At the r2SCAN level, the (101) surface of Ag4Cu (P4/mmm) (8.4 Å film) shows an average distance from each atom to its closest neighbor of 2.695 angstrom, a film thickness (nucleus to nucleus) of 7.662 angstrom and a shortest interatomic distance of 2.427 angstrom.
At the HSE03 level, a (100)-oriented surface of Ge2NiTi (P4/nmm, tetragonal) (slab thickness = 5.5 Å) shows a DOS within ~0.2 eV of EF of 0.554 states/eV per atom.
According to r2SCAN, the (001) surface of ScTiNi (Pnma) (7.3 Å film) has an average distance from each atom to its closest neighbor of 2.390 angstrom, a film thickness (nucleus to nucleus) of 6.277 angstrom and a shortest interatomic distance of 2.270 angstrom.
At the HSE06 level, Al3GeIrSnY3 (P3, trigonal) shows a DOS within ~0.4 eV of EF of 0.223 states/eV per atom.
At the PBEsol level, Ir5Pt (Cmmm) (remark: without LO-TO splitting) shows a highest optical phonon frequency at Γ of 199 cm⁻¹.
At the PBEsol level, a Cl-for-S substitution (Cl_S) (site 3 of 4) in CsIn5S8 (C2/m, monoclinic) (6.25% Cl-doped) shows a calculated largest eigenvalue gap in the neighborhood of the Fermi level of 1.258 eV and a calculated energy gap between occupied and unoccupied states of 0.000 eV.
According to PBEsol, a (110)-oriented surface of BiCa (P4/mmm, tetragonal) (slab thickness = 13.1 Å) has a DOS within ~0.2 eV of EF of 0.478 states/eV per atom.
According to AM05, Co2F6Pb (P-31m, trigonal) has a maximum local spin moment of 2.632 μB.
At the GW (G₀W₀@r2SCAN) level, a Sb-for-Te substitution (Sb_Te) in AuKTe2 (P4/mbm, tetragonal) (on 1 of 16 sublattice sites) shows a calculated largest eigenvalue gap in the neighborhood of the Fermi level of 0.931 eV and a calculated energy gap between occupied and unoccupied states of 0.931 eV.
At the r2SCAN level, AsCZr3 (Cmcm, orthorhombic) shows an average volume per atom of 17.3 Å3/atom.
According to HSE06, Zr5C4N (C2/m) has a DOS within ~0.4 eV of EF of 0.132 states/eV per atom.
At the HSE06 level, Cd2Hg2S2Se3Zn (Cm, monoclinic) shows an average volume per atom of 26.5 Å3/atom.
At the r2SCAN+D3(BJ)-ATM level, AsGaPt5 (P4/mmm, tetragonal) shows a DOS within ~0.4 eV of EF of 0.206 states/eV per atom.
At the r2SCAN level, a neutral Nb antisite on the Al site (Nb_Al) (next to 6 Al and 6 Ti) in AlNNbTi (P-6m2, hexagonal) (calculated in a cell of 32 atoms) shows a DOS within ~0.4 eV of EF of 0.464 states/eV per atom.
At the GFN1-xTB (tight binding) level, a Sn-for-Si substitution (Sn_Si) (site 7 of 11) in C3Si11 (Cm, monoclinic) (on 1 of 33 sublattice sites) shows a DOS within ~0.4 eV of EF of 0.121 states/eV per atom.
According to PBEsol+DMFT, B6V2W (P6/mmm, hexagonal) has a max. long-lived d moment (PM state) of 0.208 μB, a maximum instantaneous local moment of a d shell of 1.794 μB and a mass enhancement m*/m of 1.198.